With PBE, we obtain for TaWAl10 (P312) a heat of formation of -0.17 eV per atom.